N migration at Rh(111) (toward the bulk) (N coverage 1.8 atoms/nm², from the most stable surface site to the most stable subsurface site up to 2.15 Å deep) was studied in r2SCAN+rVV10 + harmonic transition-state theory on rescaled rev-vdW-DF2 geometries and vibrations (remark: the slab may have a lower magnetic state), where its rate constant at 200 °C expressed as log₁₀(k/s⁻¹) equals -3.1, its rate constant at 300 °C expressed as log₁₀(k/s⁻¹) equals -0.3 and its rate constant at 400 °C expressed as log₁₀(k/s⁻¹) equals 1.7. the reaction AlH(N(CH3)2)2* → AlH(N(CH3)2)* + N(CH3)2* on Al/Sc-terminated Al3Sc(111) was studied in rev-vdW-DF2, where its Al-N bond length in the transition state (breaking bond) equals 2.66 Å, its ν‡ (magnitude of the imaginary frequency, fixed slab) equals 153 cm-1, its q_Bader(ads) at the TS equals -1.14 e and its change in forward activation energy on including zero-point energy equals -0.07 eV. An O atom (bonded to 2 In and 1 Ga; to 2 In and 2 Ga without the defect; 2.96 Å from the defect) at interstitial H (charge +1; as a hydroxyl; nearest metals In at 2.4 Å, In at 2.6 Å, Ga at 2.7 Å, In at 3.1 Å and In at 3.3 Å) in amorphous In-Ga-Zn-O (In:Ga:Zn = 2:2:1) was studied in LAK on r2SCAN geometries (remark: such values missed their lab check; a learned potential made the glass; includes a lasting rearrangement of the glass), where its ¹⁷O quadrupolar coupling constant C_Q equals -4.21 MHz. Within HSE06 on r2SCAN+rVV10 geometries, Sc-doped, O-deficient tetragonal ZrO2 (P42/nmc) with Sc on 6.25% of cation sites and compensating vacancies on 1.56% of O sites (lattice-matched to the polar phase's (111) plane under -2% biaxial strain, own minimum-energy orientation, cation disorder from a single Zr30Sc2O63 SQS) (remark: not checked against measurements) is found to have a highest occupied level relative to that of the polar Pca2_1 film, aligned at the anions of -0.09 eV and a CBM relative to the polar Pca21 film's CBM, anion-aligned of 0.64 eV.